| formula | space group | system | functional | result |
|---|---|---|---|---|
| Co-Cu-Al compound Co5CuAl6 | Cmmm | (0 1 0)-oriented surface, film 12.1 angstroms in thickness | PBEsol | work function 4.8 eV |
| LaPtI | P-3m1 | - | mBEEF | hole conductivity effective mass (directional harmonic mean) 0.921 m₀ |
| Cs2MoBr6 (cesium molybdenum bromide) | Fm-3m | neutral cesium vacancy, supercell size: 36 atoms | LDA | density of states within about 0.4 eV of the Fermi energy 0.463 states/eV per atom; spin polarisation near the Fermi level 91.73 %; cell spin magnetic moment 6.998 μ_B; highest spin magnetic moment among all atomic sites 1.485 μ_B |
| Pt-Ni-Ag compound Pt2NiAg | R-3m | (11-20)-oriented surface, film 8.2 angstroms in thickness | HSE06 | work function 4.5 eV |